DFT results

| Formula | Symmetry | Method | Electric field gradient Vzz at As [×10²¹ V/m²] | EFG asymmetry (As) | abs(CQ) for As [MHz] | Maximum arsenic nuclear quadrupole resonance (NQR) frequency [MHz] | Electric field gradient Vzz at Se [×10²¹ V/m²] | EFG asymmetry (Se) |
|---|---|---|---|---|---|---|---|---|
| AsSc8Se3Te4 | R-3m | r²SCAN | -0.32 | 0.00 | 2.44 | 1.22 | -2.00 | 0.33 |